formula & symmetry & system & theory & remark & result \\
\hline
Zr$_{2}$V$_{3}$Fe & #166 & - & MACE-MPA-0 (machine-learned potential) & - & energy of formation -0.11 eV per atom \\
Heusler NbRu$_{2}$Al & - & - & rSCAN & - & energy of formation -0.73 eV per atom \\
SnZrTe4 & - & sheet, +1% biaxial strain in its plane & PBE & - & density of states within about 0.2 eV of the Fermi level 0.356 states/eV per atom; energy relative to the unstrained cell 1.292 meV/atom; mean in-plane stress, positive in tension 0.505 N/m \\
HfTiVN$_{3}$ & #156 & at a pressure of 16 GPa & LDA & - & density of states within about 0.2 eV of the Fermi level 0.472 states/eV per atom \\
TaMoS$_{4}$ & #187 & under biaxial strain of -1% in the (0001) plane & PBE+D3(BJ) & - & density of states within about 0.2 eV of the Fermi level 0.385 states/eV per atom; energy relative to the unstrained cell 3.470 meV/atom; mean in-plane stress, positive in tension -2.872 GPa \\
Ga$_{3}$AlNSb$_{3}$ & #156 & - & LDA & - & density of states within about 0.2 eV of the Fermi level 0.213 states/eV per atom \\
HfZrTi2O8 & Cm & +3.38% shear strain between [010] and [100] & r2SCAN & doubtful & mean electron mass 2.38 electron masses \\
Co$_{3}$Cu$_{4}$Pt & #156 & - & PBEsol & - & density 11.12 g/cm³; mean distance to the nearest neighbour 2.482 Å; lattice constant a 2.554 Å; lattice constant c 16.55 Å; mean distance from the Pt site to its 12 nearest neighbours 2.621 Å \\
PbPS$_{3}$ & - & free-standing 2D crystal & LAK & - & ionization potential 6.49 eV \\
MoTaS3Se & P-6m2 & on the lattice of MoReS3Se & PBE+D3(BJ) & doubtful: the average over energy may be far from the value at the Fermi level itself, and can even change the other way & density of states within about 0.4 eV of the Fermi level 0.401 states/eV per atom \\
Mg3Zn2S5 & I4/mmm & - & PBEsol & - & volume 16.8 Å³ per atom \\
FePt$_{2}$Ni & #123 & - & PBE & - & volume 13.7 Å³ per atom \\
HfTaMoC$_{3}$ & #164 & at a pressure of 5 GPa & r2SCAN & - & calculated band gap 0.00 eV \\
Ga5B2N7 & R3m & - & LDA & - & hole mass (harmonic mean over directions) 0.494 m_e \\
ε-Au$_{3}$In & - & uniaxially strained by +0.8% along [100] & PBEsol & - & density of states within about 0.2 eV of the Fermi level 0.315 states/eV per atom; energy relative to the unstrained cell 0.204 meV/atom; uniaxial stress, positive in tension 0.423 GPa \\
AuCu$_{5}$Br$_{6}$ & #156 & - & r2SCAN+D3(BJ) & doubtful: it includes the strain energy of another functional's geometry & energy of formation -0.34 eV per atom \\
Pb$_{2}$SSe & #166 & starting from the monoclinic Cm structure & PBEsol & doubtful: it includes the strain energy of another functional's geometry & energy of formation -0.54 eV per atom \\
CdMnTe2 & Cm & +1.5% uniaxial strain along [100] & HSE06 & - & largest spin moment on one atom 4.428 μB \\
YGa4N5 & R-3m & - & PBEsol & doubtful: it includes the strain energy of another functional's geometry & energy of formation -0.63 eV per atom \\
CsNdTi2O6 & P4/mmm & - & PBE & - & volume 12.7 Å³ per atom \\
NaAg$_{4}$Br$_{5}$ & #12 & +2.4% (001) biaxial strain, out-of-plane dimension fixed & PBE & - & mean distance to the nearest neighbour 2.922 Å; shortest distance from Ag to its first shell of neighbours 2.895 Å; longest distance from Ag to its first shell of neighbours 3.030 Å \\
CsCoTe$_{2}$O$_{8}$ & #12 & - & r2SCAN & - & net moment 0.00 μB per atom \\
NbMo & #65 & under biaxial strain of -2% in the (001) plane & PBE & - & calculated band gap 0.00 eV \\
GeSiO$_{4}$ & #65 & - & PBE & - & energy of formation -2.09 eV per atom \\